| Crystal | Space group | Theory | Result |
|---|---|---|---|
| La8Sn5Bi | I-4 | r2SCAN meta-GGA | per-atom electron population of the occupied Sn(5p) states 3.0; tin 5p band centre (filled states only, Fermi level at zero) -1.61 eV; per-atom electron population of the occupied Bi(6s) states 1.6; bismuth 6s band centre (filled states only, Fermi level at zero) -10.93 eV; per-atom electron population of the occupied Bi(6p) states 3.6; bismuth 6p band centre (filled states only, Fermi level at zero) -2.52 eV |
| orthorhombic intermetallic ScZr2Ag | Pmma | r2SCAN meta-GGA | per-atom electron population of the occupied Sc(3d) states 1.8; scandium 3d band centre (filled states only, Fermi level at zero) -1.42 eV; per-atom electron population of the occupied Zr(4d) states 3.1; zirconium 4d band centre (filled states only, Fermi level at zero) -1.47 eV; per-atom electron population of the occupied Ag(4d) states 9.7; silver 4d band centre (filled states only, Fermi level at zero) -5.25 eV |
| cubic CmAs | Fm-3m | r2SCAN+rVV10 | Cm 6d orbital occupancy per atom 2.1; Cm 5f orbital occupancy per atom 7.1; occupied Cm 5f band center relative to the Fermi level -3.46 eV; per-atom electron population of the occupied As(4s) states 1.5; arsenic 4s band centre (filled states only, Fermi level at zero) -10.40 eV; per-atom electron population of the occupied As(4p) states 3.7 |
| Ni9CuGa2 | P4/mmm | r2SCAN meta-GGA | per-atom electron population of the occupied Ni(3d) states 8.8; nickel 3d band centre (filled states only, Fermi level at zero) -2.00 eV; per-atom electron population of the occupied Cu(3d) states 9.7; copper 3d band centre (filled states only, Fermi level at zero) -3.10 eV; per-atom electron population of the occupied Ga(4s) states 1.3; gallium 4s band centre (filled states only, Fermi level at zero) -7.64 eV |
| monoclinic C6H4Cl2CuN2 | P2_1/c | r2SCAN+rVV10 | per-atom electron population of the occupied Cu(3d) states 9.3; normalized first moment of the occupied Cu 3d projected density of states about the VBM -2.25 eV; per-atom electron population of the occupied C(2p) states 2.6; normalized first moment of the occupied C 2p projected density of states about the VBM -5.25 eV; per-atom electron population of the occupied N(2p) states 3.5; normalized first moment of the occupied N 2p projected density of states about the VBM -4.31 eV |
| rhombohedral intermetallic Au4In2Sn | R-3m | r2SCAN meta-GGA | per-atom electron population of the occupied Sn(5s) states 1.7; tin 5s band centre (filled states only, Fermi level at zero) -7.00 eV; per-atom electron population of the occupied Sn(5p) states 2.5; tin 5p band centre (filled states only, Fermi level at zero) -3.66 eV |
| triclinic C13H9Cl2N5OS2 | P-1 | r2SCAN+rVV10 | per-atom electron population of the occupied N(2p) states 3.4; normalized first moment of the occupied N 2p projected density of states about the VBM -3.95 eV; per-atom electron population of the occupied S(3p) states 3.8; normalized first moment of the occupied S 3p projected density of states about the VBM -3.32 eV; per-atom electron population of the occupied Cl(3p) states 5.1; normalized first moment of the occupied Cl 3p projected density of states about the VBM -3.14 eV |
| tetragonal manganese cobalt germanide (MnCoGe4) | I4/m | r2SCAN meta-GGA | per-atom electron population of the occupied Ge(4p) states 2.7; germanium 4p band centre (filled states only, Fermi level at zero) -4.29 eV |
| monoclinic intermetallic GaSn4 | C2/m | r2SCAN meta-GGA | per-atom electron population of the occupied Sn(5p) states 2.3; tin 5p band centre (filled states only, Fermi level at zero) -3.28 eV |
| monoclinic TlCaPO4 | P2_1/m | r2SCAN+rVV10 | per-atom electron population of the occupied Tl(6s) states 1.9; normalized first moment of the occupied Tl 6s projected density of states about the VBM -2.13 eV; per-atom electron population of the occupied Tl(6p) states 0.5; normalized first moment of the occupied Tl 6p projected density of states about the VBM -2.62 eV; per-atom electron population of the occupied P(3p) states 1.1; normalized first moment of the occupied P 3p projected density of states about the VBM -4.53 eV |
| rhombohedral intermetallic Sc2Pd6Ga | R-3m | r2SCAN meta-GGA | per-atom electron population of the occupied Ga(4p) states 2.3; gallium 4p band centre (filled states only, Fermi level at zero) -3.66 eV |
| Na2PbPuS4 | P2/m | r2SCAN meta-GGA | per-atom electron population of the occupied Pb(6s) states 1.9; normalized first moment of the occupied Pb 6s projected density of states about the VBM -6.42 eV; per-atom electron population of the occupied Pb(6p) states 1.5; per-atom electron population of the occupied Pu(6d) states 2.3; per-atom electron population of the occupied Pu(5f) states 5.1; normalized first moment of the occupied Pu 5f projected density of states about the VBM -1.58 eV |
| monoclinic K2CeAlSi4O12 | C2/c | r2SCAN+U | per-atom electron population of the occupied K(3p) states 6.0; normalized first moment of the occupied K 3p projected density of states about the VBM -14.72 eV; per-atom electron population of the occupied Ce(5d) states 1.1; normalized first moment of the occupied Ce 5d projected density of states about the VBM -5.46 eV; per-atom electron population of the occupied Ce(4f) states 1.2; normalized first moment of the occupied Ce 4f projected density of states about the VBM -0.34 eV |
| KAcTe4 | P4/nbm | r2SCAN+rVV10 | per-atom electron population of the occupied K(3p) states 6.0; normalized first moment of the occupied K 3p projected density of states about the VBM -14.28 eV; per-atom electron population of the occupied Ac(6d) states 2.0; per-atom electron population of the occupied Ac(5f) states 0.4; normalized first moment of the occupied Ac 5f projected density of states about the VBM -3.05 eV; per-atom electron population of the occupied Te(5s) states 1.8 |
| Ta2Nb2Ru | I4/mmm | r2SCAN meta-GGA | per-atom electron population of the occupied Ta(5d) states 3.8; tantalum 5d band centre (filled states only, Fermi level at zero) -2.50 eV; per-atom electron population of the occupied Nb(4d) states 4.3; niobium 4d band centre (filled states only, Fermi level at zero) -1.87 eV; per-atom electron population of the occupied Ru(4d) states 7.3; ruthenium 4d band centre (filled states only, Fermi level at zero) -3.19 eV |
| rhombohedral intermetallic LaCeMg2Hg4 | R-3m | r2SCAN meta-GGA | per-atom electron population of the occupied La(5d) states 3.1; lanthanum 5d band centre (filled states only, Fermi level at zero) -2.20 eV; per-atom electron population of the occupied La(4f) states 0.2; lanthanum 4f band centre (filled states only, Fermi level at zero) -1.69 eV; per-atom electron population of the occupied Ce(5d) states 3.1; cerium 5d band centre (filled states only, Fermi level at zero) -2.24 eV |